Computed values

formula & symmetry & method & result & measured \\
\hline
ferrite (Fe) & - & GGA-PBEsol & net magnetic moment 2.10 μB/atom & saturation moment per atom = 2.219 μB (bcc, extrapolated to 0 K) \\
MnFeNi$_6$ & Pmm2, no. 25 & MACE-MPA-0 (machine-learned potential) & bulk modulus 185 GPa & - \\